Computed values

Formula & Space group & Method & Remark & Result \\
\hline
ordered Mg$_{0.5}$Cd$_{0.25}$Hg$_{0.25}$Se & Cm & DFT (r2SCAN) & - & mass per unit volume 5.084 g cm⁻³; average nearest-neighbor distance 2.592 Å; cell parameter a 14.20 Å; cell parameter along the b axis 4.294 Å; length of lattice vector c 7.378 Å; β (conventional cell) 100.2 degrees \\
HfV3Bi2 & Cmcm & DFT (r2SCAN) & doubtful & mass per unit volume 10.02 g cm⁻³; average nearest-neighbor distance 2.737 Å; cell parameter a 6.079 Å; cell parameter along the b axis 13.42 Å; length of lattice vector c 6.087 Å; average distance from V to its 4 nearest neighbors 2.658 Å \\
AcNaPb2S2Se2 & Imm2 & hybrid DFT (HSE06) & - & mass per unit volume 6.528 g cm⁻³; average nearest-neighbor distance 2.971 Å; cell parameter a 6.056 Å; cell parameter along the b axis 6.150 Å; length of lattice vector c 12.11 Å; average distance from S to its 6 nearest neighbors 3.021 Å \\
ordered Cd$_{0.8}$Zn$_{0.2}$S$_{0.2}$Te$_{0.2}$Se$_{0.6}$ & C2 & DFT (r2SCAN) & - & mass per unit volume 5.399 g cm⁻³; average nearest-neighbor distance 2.590 Å; cell parameter a 6.062 Å; cell parameter along the b axis 30.48 Å; length of lattice vector c 6.069 Å; β (conventional cell) 90.16 degrees \\
CsRbCdNiF6 & F-43m & hybrid DFT (HSE06) & not the ground state & mass per unit volume 5.237 g cm⁻³; average nearest-neighbor distance 2.268 Å; cell parameter a 8.611 Å; average distance from Rb to its 12 nearest neighbors 3.046 Å; average distance from Cs to its 12 nearest neighbors 3.046 Å \\
Mo2Sn2Se5S3 & Pm & r²SCAN+rVV10 & - & mass per unit volume 5.572 g cm⁻³; average nearest-neighbor distance 2.513 Å; cell parameter a 6.505 Å; cell parameter along the b axis 3.449 Å; length of lattice vector c 12.24 Å; β (conventional cell) 92.42 degrees \\
Sb3AsP12 & R3m & rev-vdW-DF2 & - & mass per unit volume 3.929 g cm⁻³; average nearest-neighbor distance 2.410 Å; cell parameter a 7.166 Å; length of lattice vector c 23.15 Å; average distance from As to its 3 nearest neighbors 2.388 Å; average distance from Sb to its 3 nearest neighbors 2.555 Å \\
CsKLaBiSe$_{4}$ & P2/m & DFT (r2SCAN) & - & mass per unit volume 5.108 g cm⁻³; average nearest-neighbor distance 3.132 Å; cell parameter a 7.631 Å; cell parameter along the b axis 4.399 Å; length of lattice vector c 8.487 Å; β (conventional cell) 107.5 degrees \\
CsRb$_{2}$ScF$_{6}$ & Fm-3m & hybrid DFT (HSE06) & - & mass per unit volume 3.468 g cm⁻³; average nearest-neighbor distance 2.373 Å; cell parameter a 9.606 Å; average distance from Cs to its 6 nearest neighbors 2.788 Å; average distance from Rb to its 6 nearest neighbors 3.418 Å \\
ordered Cd$_{0.4}$Hg$_{0.4}$Zn$_{0.2}$Se & Cm & hybrid DFT (HSE06) & - & mass per unit volume 6.454 g cm⁻³; average nearest-neighbor distance 2.589 Å; cell parameter a 14.22 Å; cell parameter along the b axis 4.284 Å; length of lattice vector c 10.52 Å; β (conventional cell) 119.3 degrees \\
Hf3ZrIn4N8 & I4mm & DFT (r2SCAN) & - & mass per unit volume 10.16 g cm⁻³; average nearest-neighbor distance 2.274 Å; cell parameter a 4.545 Å; length of lattice vector c 18.96 Å; average distance from Hf to its 6 nearest neighbors 2.301 Å; average distance from Zr to its 6 nearest neighbors 2.318 Å \\
WHfTe$_{2}$S$_{2}$ & Cm & r²SCAN+rVV10 & - & mass per unit volume 8.019 g cm⁻³; average nearest-neighbor distance 2.552 Å; cell parameter a 13.90 Å; cell parameter along the b axis 3.435 Å; length of lattice vector c 6.589 Å; β (conventional cell) 116.1 degrees \\